When Cd2MgCs2Te4 in Ibam, #72 (temperature: 300, mass of: Cd, mass: 200.6) is calculated with Boltzmann equation in PET-MAD, on a structure that the potential relaxed and DFT didn't, with Cd's mass set to 200.6, the relative coherence contribution to the lattice thermal conductivity at 300 K (BTE, machine-learned potential, mass of one element modified) is 16.94 %, the 4ph share of the total scattering rate of heat-carrying phonons at 300 K (phonon BTE with an ML potential, mass substitution on one element) is 15.8 %, the phonon MFP at 50% κL accumulation at 300 K from the MLIP-based BTE with the atomic mass of one element modified is 13.2 nm, the a-axis lattice thermal conductivity at 300 K (BTE, machine-learned potential, atomic mass of one element modified) is 0.45 W/(m K), the b-axis lattice thermal conductivity κ_lat at 300 K with mass substitution on one element (machine-learned interatomic potential, phonon BTE) is 0.46 W/(m K) and the lattice thermal conductivity along the c axis at 300 K (BTE, machine-learning potential) with the atomic mass of one element changed is 0.33 W/(m K).
When Mg2BeN2 in R-3m (temperature: 300, grain: 20) is calculated with Boltzmann equation in PET-MAD, on a structure that the potential relaxed and DFT didn't, the average phonon thermal conductivity at 300 K from Boltzmann transport with an ML potential is 43.12 W/(m K), the κL along the highest-κL direction (BTE, MLIP, 300 K) is 43.40 W/(m K), the lowest directional lattice thermal conductivity at 300 K from the Boltzmann transport equation with a machine-learning interatomic potential is 42.98 W/(m K), the ratio of κL along the most conductive direction to that along the least conductive at 300 K (Boltzmann transport, ML interatomic potential) is 1.01, the κL,avg (300 K, isotopically pure, BTE, MLIP) is 45.67 W/(m K) and the average phonon linewidth-to-frequency ratio at 300 K from the Boltzmann transport equation with a machine-learned interatomic potential is 0.57 %.
We ran r2SCAN+U on MnPdO4 in P2/c and found that its enthalpy of formation is -1.2 eV per atom.
We ran r2SCAN on Y3SrTe4 in P63mc, #186 and found that its width of the photon-energy interval showing hyperbolic behaviour is 0.00 eV, its C* (CIE L*C*h) is 27, its L* is 48, its CIE a* is 27, its CIE b* is 5 and its lowest plasma energy ħω_p over all polarisations is 2.08 eV.